Calculated properties

[GGA-PBEsol] Nb12Li7S24 (space group P-1): volume = 17.2 Å³ per atom
[r²SCAN+rVV10] Ba2TeSe (space group P4/mmm): volume = 34.3 Å³ per atom
[PET-OMat-S (machine-learned potential)] Al2PtEu (space group Cmcm): volume = 20.9 Å³ per atom
[GGA-PBEsol] BiMnO3 (space group Pm-3m): volume = 11.4 Å³ per atom